Simulation summary

O4 Sn3 Zn1 (Amm2, orthorhombic), (001) in-plane biaxial strain of -2% by MACE-MPA-0+D3(BJ) (machine-learned potential) => lowest ω_opt(Γ) (< 0 if imaginary) 50.13 cm^-1
Pd1 Pt1 Rh8 (P4/m, tetragonal) by optB88-vdW => density of states within about 0.2 eV of the Fermi energy 1.551 states/eV per atom
Pt2 Sn1 Zn2 (P-3m1, trigonal) by SevenNet-0 (machine-learned potential) => C44 15.15 GPa, VRH Poisson's ratio 0.429, isotropic aggregate VP 3.513 km/s, vt (polycrystal) 1.238 km/s, elastic Debye temperature θD 158.8 K
In1 Na1 Te2 (I-42d, tetragonal) by HSE => formation enthalpy -0.73 eV/atom